DFT results

[GGA-PBEsol] SnSi3 (P3m1) (remark: doubtful: it includes the strain energy of another functional's geometry): E_form = 0.1 eV per atom
[PBE+D3(BJ)] PbSnO2 (P4/nmm): average volume per atom = 19 Å^3/atom
[GGA-PBEsol] Sr4HfZrTi2O12 (Pmm2): maximum zone-centre vibrational frequency of the computational cell = 882.7 cm-1
[LDA] In2GaSb3 (P3m1), neutral Ga antisite on the In site (site 2 of 2), biaxially strained by +2% in the (0001) plane ({111} in cubic notation), cell of 24 atoms (remark: doubtful): electronic density of states near the Fermi level (within about 0.4 eV) = 0.072 states/eV per atom
[GGA-PBE] titanium mononitride (I4/mmm), Mo substituting for Ti, +2.25% biaxial strain in the (001) plane, 1/16 doping: energy of substitution = 3.0 eV
[GGA-PBEsol] PtPdGeSi (Pmn21), Bi substituting for Si, 25% Bi: a-axis length = 3.633 Å, cell length b = 5.743 Å, lattice parameter c = 6.296 Å, ⟨d⟩ from the doped site to its 8 NNs = 2.872 Å, volume change per atom = 6.747 %
[GGA-PBEsol] cesium tetrachloropalladate(II) (P4/mmm), neutral Cl vacancy defect, calculated in a cell of 28 atoms: total magnetic moment per cell = 0.998 μB, largest on-site spin moment = 0.595 μB
[GGA-PBEsol] Sn3Ge4Si3 (R3m), neutral Sn antisite on the Si site (next to 4 Sn), 30-site supercell, all Δμ = 0 relative to the elemental phases: energy of formation = 0.1 eV
[PET-OMat-S (machine-learned potential)] copper indium diselenide (R3m): E_form = -0.4 eV per atom; vs measured: CuInSe2 (I-42d): formation enthalpy = -200 kJ/mol, or -0.52 eV/atom
[WC] lutetium mononitride (I4/mmm), Hf substituting for Lu, biaxial ε∥ = -0.8% on (001), 12.5% Hf: electronic density of states near the Fermi level (within about 0.4 eV) = 0.089 states/eV per atom
[GGA-PBE] Ta2Nb4N3 (C2/m) (remark: doubtful: it includes the strain energy of another functional's geometry): mixing energy relative to Nb2N and Ta2N in the P-31m structure = -5.429 meV atom⁻¹
[GGA-PBEsol] Ni2GeSi (Pmm2), (110) surface, 9.0 Å film: electronic density of states near the Fermi level (within about 0.2 eV) = 0.272 states/eV per atom
[PBE+D4] BiSbS2I2 (Pmn2_1), free-standing 2D crystal, N = 2 layers: electron band mass = 0.30 m0
[WC] YBa2Cu3O7 (Pmmm) (remark: doubtful): electronic density of states near the Fermi level (within about 0.4 eV) = 0.425 states/eV per atom
[LDA] monoclinic cobalt diantimonide (P2_1/c): electronic density of states near the Fermi level (within about 0.4 eV) = 0.273 states/eV per atom
[GGA-PBEsol] RhSn (P2_13), (001) face, d_slab = 7.7 Å: vacuum work function = 4.5 eV
[LDA] Sn2Si3CGe4 (Imm2), vanadium substituting for Si (site 3 of 3), 1-in-9 replacement (remark: doubtful: it includes the strain energy of another functional's geometry): energy of substitution = 2.3 eV
[HSEsol] kyanite (Al2SiO5) (P-1), neutral Al-on-Si antisite (site 1 of 2), 32-atom cell: calculated width of the largest electronic gap close to EF = 6.827 eV, calculated energy gap between occupied and unoccupied states = 0.279 eV, total magnetic moment per cell = 1 μB, largest on-site spin moment = 0.486 μB; vs measured: undoped Al2SiO5 (kyanite, P-1): band gap = 9.4 eV (300 K, normal-incidence specular reflectance)
[PBEsol+U] wolframite nickel(II) tungstate, (001) face, d_slab = 7.3 Å (remark: not the ground state; doubtful: it includes the strain energy of another functional's geometry): specific surface energy = 1.5 J/m2
[GGA-PBEsol] ScBiSb2Te6, neutral Te vacancy defect (site 2 of 6) in a sheet, calculated in a cell of 20 atoms (remark: doubtful): electron affinity = 4.5 eV
[GGA-PBE] IrMoO5 (Amm2), (010) face, d_slab = 3.9 Å: mean nearest-neighbour distance = 1.865 Å, distance between the top and bottom atomic planes of the slab = 3.285 Å, shortest interatomic contact = 1.791 Å
[GGA-PBEsol] η-AuSn4 (Ccce), (110) face, d_slab = 8.7 Å: vacuum work function = 4.2 eV
[GGA-PBEsol] α-sodium disulfide (P-62m), (10-10) face, d_slab = 4.4 Å: ionization potential = 3.5 eV
[WC] BaSr (Pm-3m): electronic density of states near the Fermi level (within about 0.4 eV) = 1.510 states/eV per atom